AlN, Ca_Al–Ca_Al complex, charge +1, spin 3/2, about C1 symmetry, nucleus: Ca with 5 N at 2.16 to 2.73 Å, part of the defect, 2.28 Å from the atom with the most spin by DD-PBE0 on HSE06 geometries (remark: the ground state is unsure; the isotropic part lacks core polarization) → isotropic ⁴³Ca hyperfine coupling a -7.28 MHz, anisotropic ⁴³Ca hyperfine constant b (A∥ = a + 2b) -2.63 MHz
monoclinic Ga2O3, Ca_Ga–Al_Ga complex, charge +1, spin 1, on the Ga site with 6 O at a mean 2.00 Å and the Ga site with 6 O at a mean 2.00 Å, about C1 symmetry, nucleus: Ca with 6 O at 2.12 to 2.31 Å, part of the defect, 2.31 Å from the atom with the most spin by r²SCAN on HSE06 geometries (remark: the isotropic part lacks core polarization) → isotropic ⁴³Ca hyperfine coupling a 2.90 MHz, anisotropic ⁴³Ca hyperfine constant b (A∥ = a + 2b) -0.19 MHz
GaN, Zn_Ga–Ca_Ga complex, charge -1, spin 1/2, about Cs symmetry, nucleus: Ca with 4 N at 2.21 to 2.26 Å, part of the defect, 2.23 Å from the atom with the most spin by HSE06 (remark: the isotropic part lacks core polarization) → isotropic ⁴³Ca hyperfine coupling a -18.7 MHz, anisotropic ⁴³Ca hyperfine constant b (A∥ = a + 2b) -6.74 MHz
alpha-Al2O3, Ge_Al–Ca_Al complex, charge +2, spin 1, about C1 symmetry, nucleus: Ca with 6 O at 2.07 to 2.35 Å, part of the defect, 4.13 Å from the atom with the most spin by PBEsol on HSE06 geometries (remark: the isotropic part lacks core polarization) → isotropic ⁴³Ca hyperfine coupling a -7.78 MHz, anisotropic ⁴³Ca hyperfine constant b (A∥ = a + 2b) -1.62 MHz